First-principles data

Compound; Symmetry; System; Method; Remark; Result
Zn₆Cu₅Pd; Cmmm; -; r²SCAN; -; "lattice parameter a 3.838 Å; unit-cell edge length b 11.55 Å; lattice parameter c 6.899 Å; volumetric mass density 8.864 g/cm3; mean nearest-neighbour (NN) spacing 2.555 Å; minimum atomic pair distance r_min 2.548 Å"
AuAsTe; -; (010)-oriented slab, thickness: approx. 8 Å, indexing: ordered cell, substitution: Bi for outermost As; PBEsol; -; "mean nearest-neighbour (NN) spacing 2.647 Å; thickness between the outermost atoms 6.538 Å; distance from a substituted site to the nearest host atom in the film 2.789 Å"
K2CdSbH; P21/m; (010) surface, 7.2 Å film; BLYP+D3; -; electron affinity (EA) 1.21 eV
YCu6O8; Fm-3m; neutral Y vacancy, 60-atom cell; r2SCAN+D3(BJ)-ATM; -; DOS within ~0.4 eV of EF 0.476 states/eV per atom
AsP₃; Pm; 2D sheet, thickness 1 layer; SCAN+rVV10; -; calculated minimum vertical band gap 2.197 eV
Al₄Pt₂WTi; Pmm2; -; r2SCAN+SOC; -; DOS within ~0.4 eV of EF 0.498 states/eV per atom
GaAuCa₂; P4/mmm; (110) facet, 10.1 Å thin film; mBEEF; doubtful: it includes the strain energy of another functional's geometry; surface energy 0.64 J m⁻²
InCu₂IrSc₄; C2/m; -; HISS+SOC; -; calculated band-gap energy 0.00 eV
NiRu₃La₂; R3̄m; Hf replacing La, sublattice concentration 1/8; MACE-MPA-0 (machine-learned potential); -; ΔE_sub -0.11 eV
AgCaBa₄; P4/mmm; -; PBEsol; -; lowest zone-centre optic mode frequency (negative when imaginary) 27.51 cm⁻¹
MoW₂N₃; P6̄m2; -; PBEsol; -; calculated band-gap energy 0.00 eV
W3Mo3Ni2; P4mm; neutral W-on-Ni antisite (next to 4 Mo and 8 W), 32-atom cell, from the pure elements; MACE-MPA-0 (machine-learned potential); -; E_f 1.83 eV
FeRe₄Si₃; I4/mcm; -; TASK; -; net spin moment 0.27 μB/atom
Y3ScO6; R-3; Ge substituting for Sc (site 1 of 2), 1 in 4; HSE06; -; "calculated maximum gap around the Fermi energy 4.006 eV; calculated gap between the highest occupied and lowest unoccupied levels 1.116 eV; net μ_spin per cell 1 μ_B; highest spin moment of any atom 0.293 μ_B"
Al₄Ni₂CoMn; P4/mmm; -; r²SCAN; doubtful: a missing or small moment may come from starting with too little spin, or none; cell volume per atom 11.7 Å³ per atom
GaBaLiP₂; C2/m; -; HSE06; -; minimum atomic pair distance r_min 2.378 Å